DFT results

formula  symmetry  case  functional  result
CuPt4La  P-6m2, No. 187  (11-22) facet  DFT-r2SCAN  E_surf 1.65 J/m^2
Zn2Si2SbAs3  C2, No. 5  -  AMSET without the carriers' screening of phonons (r2SCAN's bands fitted to HSE06's, with spin-orbit coupling)  hole mobility at 600 K (AMSET) 173 cm² V⁻¹ s⁻¹; (S²σ)_max for hole doping (AMSET, T = 600 K) 38.0 μW/(cm K²); thermoelectric power from AMSET for 10¹⁹ holes/cm³ at 600 K 349 μV K⁻¹; ZT_max (p-type, T = 600 K, κ_ph assumed) 1.10; AMSET-calculated p-type mobility at 600 K along the axis with the second-highest mobility 166 cm² V⁻¹ s⁻¹; hole POP scattering rate at 600 K (undoped crystal) 21.1 per ps